DFT results

1. iron fluoride FeF2 (P4_2/mnm, tetragonal): WC computed min. direct gap 0.307 eV
2. L12 PtAu3 (Pm-3m): GGA-PBEsol computed energy gap 0.0 eV
3. zinc tungsten oxide ZnWO3 (R-3c, rhombohedral): GGA-PBEsol cell volume per atom 11 Å^3/atom
4. Zr2FeB2 (P4/mbm), +2.4% shear strain between [001] and [100]: GGA-PBE density of electronic states g(E) within roughly 0.2 eV on either side of the Fermi level 0.363 states/eV per atom, spin polarization near the Fermi level 1.45 %, largest on-site spin moment 0.488 Bohr magnetons, ΔE vs. the undeformed cell 3.692 meV/atom, τ_shear 3.883 GPa
5. ordered Sn0.5Ge0.5O (Cmc2_1, orthorhombic), at p = 4.5 GPa: GLLB-SC computed energy gap 2.2 eV
6. Ge1 O6 Pb1 Zn2 (R3, rhombohedral): GGA-PBE bulk modulus B0 147 GPa
7. chromium niobium selenide CrNbSe4 (Cmmm, orthorhombic): DFT-LDA cell volume per atom 21 Å^3/atom
8. LiBaAs (P-6m2), +2.4% biaxial strain in the (0001) plane: GGA-PBE lattice strain Δd/d0 of the (0001) planes -0.688 %
9. CsYAl8 (C2/m): DFT-LDA computed energy gap 0.0 eV
10. ordered W0.125Mo0.875N (P2/m, monoclinic), -0.5% biaxial strain parallel to (100): GGA-PBE longest center-to-vertex distance in the Mo coordination polyhedron 2.189 Å, lattice strain Δd/d0 of the (100) planes 0.385 %
11. titanium tin selenide TiSnSe4, 2D form, strained +4% along both in-plane axes: GGA-PBEsol (remark: doubtful) density of electronic states g(E) within roughly 0.2 eV on either side of the Fermi level 0.328 states/eV per atom
12. ordered Ge0.5Si0.5O2 (C2, monoclinic), -1.2% strain applied along the [100] axis: optB88-vdW conduction-band effective mass 1.50 m0